Computed values

Crystal; System; Theory; Remark; Longitudinal sound velocity v33^D [km s⁻¹]
Mg and Sn co-doped wurtzite AlN (16.7% and 16.7% of cation sites, respectively); stress-free, one quasi-random Al32Mg8Sn8N48 cell; HSE; -; 9.10
wurtzite-type Al₀.₇₅Sc₀.₂₅N with gallium substituted on 8.33% of the cation sites; (0001) film at 0% biaxial strain, one quasi-random Al32Sc12Ga4N48 cell; r2SCAN+rVV10; not checked against measurements; 9.09
Na and Ga co-doped wurtzite ZnO (8.33% and 8.33% of cation sites, respectively); stress-free, one quasi-random Zn40Na4Ga4O48 cell; r2SCAN+rVV10; not checked against measurements; 6.18
wurtzite GaN with Dy on 25% of the cation sites; stress-free, one quasi-random Ga36Dy12N48 cell; GGA-PBEsol; not checked against measurements; 6.08
wurtzite-type Al₀.₆₇Sc₀.₃₃N with lanthanum substituted on 8.33% of the cation sites; (0001) film at -1% biaxial strain, one quasi-random Al28Sc16La4N48 cell; r2SCAN+rVV10; not checked against measurements; 8.29
wurtzite-type Al₀.₆₇Sc₀.₃₃N with boron substituted on 16.7% of the cation sites; stress-free, one quasi-random Al24Sc16B8N48 cell; LDA; -; 8.30
wurtzite-type ZnO with magnesium substituted on 66.7% of the cation sites; (0001) film at -1% biaxial strain, one quasi-random Mg32Zn16O48 cell; r2SCAN+rVV10; not checked against measurements; 7.64
wurtzite AlN with Nd on 8.33% of the cation sites; stress-free, one quasi-random Al44Nd4N48 cell; HSE; -; 9.72